[HSE06] β-Si3N4, P-on-Si substitution neighboring a P-on-Si substitution (P_Si–P_Si), μ_tot(q = -1) = 1 μB, μ_tot(q = -2) = 0 μB (remark: it has rearranged away from the named sites; one charge is never the lowest (negative U); such energies were too low in their lab check): Eem^vert (e⁻ capture, initial q = -1) = 0.19 eV, vertical absorption energy for exciting an electron from the defect at charge -2 to the conduction band = 2.82 eV, vertical emission energy for radiative capture of a hole by the defect in charge state -2 = 2.95 eV, vertical optical transition energy for hole ionization at q = -1 = 5.57 eV
[rev-vdW-DF2] Al(CH3)2Cl adsorbate on the Al termination of RuAl(100) with an existing CO adlayer (11.2 CO nm⁻²), surface cell area 1.07 nm²: d_Al–C of the adsorbed species = 1.95 Å, d_Al–Cl of the adsorbed species = 2.13 Å
[r²SCAN+rVV10] a-InGaZnO4 terminated by OH at an areal density of 6.9 nm⁻², band of the O-H stretch of OH bonded to two Zn (mixed with the O-H stretch of OH bonded to Ga and In; one mode per cell) at the reacting site after the step O-H* + O-SiH3* → (O)2SiH2* + H2 (earlier: SiH3(NiPr2) binds at O-H and loses NiPr2 as HNiPr2), cell area 1.2 nm² (remark: not checked against measurements; one small patch, and a learned potential made the glass; the product may have lower forms): absolute IR intensity A per cell (E-field perpendicular to the surface) = 30 km/mol
[PBEsol ΔSCF on r²SCAN+rVV10 geometries] pristine Cu2O(111), O atom (in C5HF6O2; bonded to C, and to Cu of the surface; one of 2 alike) of reacted hexafluoroacetylacetone (enol) (split into C5HF6O2 (on Cu) and H (on O)), surface coverage 0.81 nm⁻² (remark: not checked against measurements; another termination may be more stable; the surface is metastable, as it has a lower form; includes a rearrangement of the slab; other products may be lower; less sure, as electrons probably drifted into a level that the hole pulls down): O 1s binding energy shift with respect to O bonded to C in Hhfac vapor = -1.56 eV